Calculated properties

As2Se3 (space group C2/m, no. 12), chromium interstitial (Cr_{i}), chemical potentials referenced to the elemental phases by rev-vdW-DF2 with HSE06 band edges (remark: a lower state may be missing; not checked against measurements) → defect formation energy at mid-gap 0.38 eV, defect charge state q (E_F at midgap) 2 e